Computed values

With r2SCAN+D3(BJ), we obtain for Pb1 S1 Se1 Zn1 (P3m1) an electron effective mass of 0.14 electron masses. With PBE, we obtain for the barium zirconium sulfide BaZrS3 (P63/mmc) (on the lattice of BaZrSe3) an electron effective mass of 0.28 electron masses. Calculations on MgZnO2 (Cm) (+2.4% uniaxial strain along [010], other dimensions held) with PBEsol yield an electron effective mass of 0.25 electron masses. Calculations on the barium strontium magnesium phosphide BaSrMg4P4 (P-3m1) with GLLB-SC yield an electron effective mass of 0.55 electron masses.